DFT results

With r²SCAN ΔSCF, we obtain for silicon on the zirconium site (Si$_{Zr}$) in baddeleyite (zirconia) (charge 0, atom: O with 3 Zr at 2.09 to 2.15 Å, 3.0 Å from the defect) (remark: such values missed their lab check) an O 1s binding energy shift with respect to the corresponding site in the pristine bulk of -0.72 eV, an O 1s core-level binding energy shift relative to the average over O sites in the perfect crystal of -0.50 eV, an initial-state term of ΔE$_B$(O 1s) (defective minus perfect crystal, same site) of -0.62 eV and a core-hole screening component of the oxygen 1s XPS chemical shift vs. the same crystallographic site in the defect-free crystal of -0.10 eV.

Calculations on S on W's site in free-standing monolayer WS2 (2H) under 2% biaxial tension with rev-vdW-DF2 (remark: such values missed their lab check) yield a (+/0) charge transition level above the VBM of -0.22 eV, a (+/0) charge transition level below the CBM of 1.67 eV, a vacuum-aligned ε(+1/0) of -6.08 eV, a (0/−) charge transition level above the VBM of 1.32 eV, a (0/−) charge transition level below the CBM of 0.13 eV and a vacuum-aligned ε(0/-1) of -4.54 eV.

With HSE06 on r²SCAN geometries, we obtain for an O atom (bonded to 2 In, 1 Ga and 1 Zn; 2.80 Å from the defect) at an O vacancy holding one H (charge +1; as H on metal; the missing O was bonded to 1 In, 2 Ga and 1 Zn; nearest metals Ga at 1.8 Å, Zn at 2.1 Å, In at 2.3 Å, Ga at 2.3 Å and Ga at 3.4 Å) in InGaZnO$_4$ with an amorphous structure (remark: such values missed their lab check; a learned potential made the glass) a nuclear quadrupole coupling constant C_Q of ¹⁷O of -2.24 MHz.

Calculations on N* on clean In$_{0.5}$Ga$_{0.5}$As(110) (0.69 adsorbates per nm²) with HSE06-D3//r²SCAN+rVV10 (remark: the same calculation in r2SCAN+rVV10 missed its lab check; the alloy is an ordered stand-in; a bond of the surface opens) yield an electronic adsorption energy ΔE$_{ads}$, exothermic negative of -2.97 eV and an adsorption energy using one-half the total energy of free N$_2$ as the zero of 1.93 eV.

Calculations on molybdenum on the hafnium site (Mo$_{Hf}$) in monoclinic hafnium oxide (No. 14) (total spin moment of 2 μB in the 0 charge state and 3 μB in the -1 charge state) with r2SCAN (remark: the host also self-traps holes; such values missed their lab check) yield an emission FWHM at 0 K for hole capture in charge state -1 of 0.50 eV.

With PBE0-D3(BJ)//ωB97X-D3(BJ), we obtain for the reaction SnF$_2$Br$_2$(g) + e⁻ → SnFBr$_2$⁻(g) + F(g) (remark: not checked against measurements) a minimum energy thermochemically required for the reaction at 0 K of 0.44 eV.

Calculations on the reaction CH3CHC* → CH2CHC* + H* on Si-terminated Mo3Si(110) with harmonic transition-state theory on rev-vdW-DF2 (remark: this method missed its lab check on barriers) yield a log10 k$_f$(200 °C) in s⁻¹ of 2.8, a log10 k$_f$(300 °C) in s⁻¹ of 4.6, a log10 k$_f$(400 °C) in s⁻¹ of 5.8 and a log₁₀(k_−1/s⁻¹), reverse step, per site with θ = 1 for each reacting adsorbate, T = 300 °C of 6.9.

Calculations on one Sb atom on a perfect, vacancy-free 1T-PtS$_2$ ML sheet (freestanding) (at its adsorption site) with r²SCAN+rVV10 (remark: this method missed its lab check) yield an out-of-plane distance from the centre plane of the sheet of 2.43 angstrom.

With r²SCAN-D4/SMD//B3LYP-D4 with no outer waters, we obtain for the formation of [Zr(C$_2$H$_4$NO$_2$)(OH)$_3$(H$_2$O)] from [Zr(OH)$_4$(H$_2$O)$_2$] and C$_2$H$_5$NO$_2$ in aqueous solution with release of 2 H$_2$O (ligand, in any protonation state: acetohydroxamate) (remark: not checked against measurements, and ωB97M-V/SMD's mean absolute error on binding constants is 8.1 log units) a log K value for the reaction at 25 °C of 9.6.

Calculations on gaseous IrF(CO)3 (name: tricarbonylfluoroiridium) with ωB97M-V//ωB97X-D3(BJ) yield a spin multiplicity of the ground state of 1.

Calculations on antisite platinum on the aluminum sublattice (Pt$_{Al}$) in PtAl$_2$ (platinum dialuminide) (No. 225) with r2SCAN yield a relaxation volume in a 96-site supercell of 0.8 Å³ and a QTAIM charge of the Pt antisite atom of -0.76 e.

With transition-state theory on rev-vdW-DF2//r²SCAN+rVV10, we obtain for the reaction GeH4(g) → GeH3* + H* (dissociative adsorption) at two neighbouring atoms of a step's edge (bare Si and bare Si) on H-precovered 4H-SiC(000-1) surface with bilayer steps, bare only where the reaction needs open sites (2.62 nm² surface cell) (remark: r2SCAN+rVV10 missed its lab check on barriers; a barrierless path may exist; a spin crossing wasn't calculated; a structure isn't fully relaxed; its electronic state is in doubt) a log10 of the reaction rate per free site in s⁻¹ from the gas at 1 Torr and 1100 °C of 4.3, a log10 of the reaction rate per free site in s⁻¹ from the gas at 1 Torr and 1350 °C of 4.2 and a log10 of the reaction rate per free site in s⁻¹ from the gas at 1 Torr and 1600 °C of 4.2.